SrAgRb₂Cl₅ (Cmc2₁) was studied in r2SCAN+rVV10, where its nearest neighbours (Ag–Cl) equals 2.50 Å, its nearest neighbours (Sr–Cl) equals 2.87 Å and its nearest neighbours (Rb–Cl) equals 3.19 Å.
AgSi₂₃ (Pm3̄n) was studied in DFT (r2SCAN), where its states at the Fermi level equals 0.11 per eV per atom.
GaV₃Ta₂ (R3̄m) was studied in DFT (r2SCAN), where its electrons per atom (filled shells, Ta 5d) equals 4.0, its band centre from the Fermi level (filled shells, Ta 5d) equals -1.69 eV, its electrons per atom (filled shells, V 3d) equals 4.0, its band centre from the Fermi level (filled shells, V 3d) equals -1.45 eV, its electrons per atom (filled shells, Ga 4s) equals 1.1 and its band centre from the Fermi level (filled shells, Ga 4s) equals -7.48 eV.
Ni₄Zr₃ (R3̄) was studied in DFT (r2SCAN), where its electrons per atom (filled shells, Zr 4d) equals 3.2, its band centre from the Fermi level (filled shells, Zr 4d) equals -2.53 eV, its electrons per atom (filled shells, Ni 3d) equals 8.8 and its band centre from the Fermi level (filled shells, Ni 3d) equals -2.23 eV.